DFT results

| compound | space group | system | theory | remark | E_step per period along the step [meV] | step energy per unit length [meV/Å] |
|---|---|---|---|---|---|---|
| platinum | Fm-3m, No. 225 | densely packed step exposing a triangular microfacet (step B) on the (111) facet, non-reconstructed (553) vicinal slab, 1 ML step height, 10.4 Å terrace width | LDA on rescaled PBEsol geometries | the same calculation in r2SCAN+rVV10 missed its lab check | 354 | 128.2 |
| wolfram | Im-3m, No. 229 | [0-11] step (for a miscut toward (100)) on the (211) surface, non-reconstructed (12 5 5) vicinal slab, 1 ML step height, 15.5 Å terrace width | RPBE on rescaled PBEsol geometries | the same calculation in r2SCAN+rVV10 missed its lab check; depends on the convention for the terraces' area, here their perpendicular projection | 625 | 138.1 |